BaZrO2I2 [No. 99] by SevenNet-0+D3(BJ) (machine-learned potential) => c44 9.60 GPa, polycrystalline Poisson's ratio ν (Hill average) 0.265
ThPt3 [No. 221] by DFT-LDA => c44 53.07 GPa, polycrystalline Poisson's ratio ν (Hill average) 0.380, isotropic aggregate V_P 3.899 km s⁻¹, transverse wave speed c_T in a polycrystalline solid 1.716 km s⁻¹, elastic Debye temperature θ_D 220.4 K
CoNi2Pd [No. 119] by PET-OMat-S (machine-learned potential) => c44 106.8 GPa, polycrystalline Poisson's ratio ν (Hill average) 0.298, isotropic aggregate V_P 5.344 km s⁻¹, transverse wave speed c_T in a polycrystalline solid 2.869 km s⁻¹, elastic Debye temperature θ_D 416.4 K
TiMo2AlCo8 [P3m1] by SevenNet-l3i5 (machine-learned potential) => c44 43.58 GPa